| Crystal | Case | Theory | Remark | ε(0/-1) − E_VBM, GaAs [eV] | ε(-1/-2) − E_VBM, GaAs [eV] |
|---|---|---|---|---|---|
| Ga_As substitutional defect near the HfO2/GaAs(110) interface | IF 1, upper (110) GaAs face against HfO2, depth 1.1 Å in GaAs, NN: 3 Ga, 1 Hf | TASK | one site in one model; not converged with the cell's size; the same calculation in HSE06 missed its lab check | 1.00 | 1.04 |